Computed values

1. TiMo$_3$S$_4$Se$_4$ (space group P3m1): HSE06+D3(BJ) (remark: doubtful: it includes the strain energy of another functional's geometry) formation energy -0.97 eV/atom
2. VFeGaC (space group P$\bar{3}$m1): PBEsol formation energy -0.35 eV/atom
3. ZrAgF6 (space group Fm-3m): r2SCAN formation energy -2.93 eV/atom
4. theta-Al$_2$Cu: HSE06 formation energy -0.15 eV/atom; vs measured: formation enthalpy -9.75 kcal/mol (298 K)
5. Sb$_3$GaPAs$_3$ (space group Cm): BEEF-vdW (remark: doubtful: it includes the strain energy of another functional's geometry) formation energy 0.09 eV/atom
6. Ga4P3Bi (space group I-42m): PBEsol formation energy -0.23 eV/atom
7. CaAgSn$_2$ (space group P4/nmm): vdW-DF-cx formation energy -0.42 eV/atom
8. La$_2$NBi (space group P4/nmm): rSCAN (remark: doubtful: it includes the strain energy of another functional's geometry) formation energy -1.52 eV/atom
9. Sr$_2$LiO$_2$I (space group R$\bar{3}$m): SevenNet-l3i5 (machine-learned potential) formation energy -2.20 eV/atom
10. Sc$_3$GaO (space group C2/c): BEEF-vdW (remark: doubtful: it includes the strain energy of another functional's geometry) formation energy -1.43 eV/atom
11. ScAl2 (space group P6/mmm): RPA@r2SCAN formation energy -0.48 eV/atom; vs measured: ScAl2 (Fd-3m): formation enthalpy -141.6 kJ/mol (reaction calorimetry)
12. Sn6GeSi5 (space group P3m1): PBEsol formation energy 0.15 eV/atom
13. IrYF$_6$ (space group R$\bar{3}$): BLYP formation energy -2.87 eV/atom
14. HfZr$_2$S$_3$Se$_3$ (space group R3): r2SCAN+D3(BJ) formation energy -1.72 eV/atom
15. SrY3Mg4 (space group P4/mmm): PBEsol formation energy -0.05 eV/atom
16. Cs3K2AuSb2 (space group R-3m): PBEsol formation energy -0.48 eV/atom